DFT results

Cl6Pb2Sr (space group Pnma)
functional: derived from HSE06, and from the study of self-trapping (r2SCAN, with the carrier's self-interaction removed), with any spin-orbit correction
calculated bandgap with any SOC correction, minus the depth of the electron polaron level: 1.79 eV

Bi3Ga5O12 (space group Ia-3d)
functional: derived from HSE06, and from the study of self-trapping (r2SCAN, with the carrier's self-interaction removed), with any spin-orbit correction
calculated bandgap with any SOC correction, minus the depth of the electron polaron level: 2.14 eV

O4SnTi (space group P21212)
functional: derived from HSE06, and from the study of self-trapping (r2SCAN, with the carrier's self-interaction removed), with any spin-orbit correction
calculated bandgap with any SOC correction, minus the depth of the electron polaron level: 3.22 eV

K2Mo3O10 (space group C2/c)
functional: derived from HSE06, and from the study of self-trapping (r2SCAN, with the carrier's self-interaction removed), with any spin-orbit correction
calculated bandgap with any SOC correction, minus the depth of the electron polaron level: 3.26 eV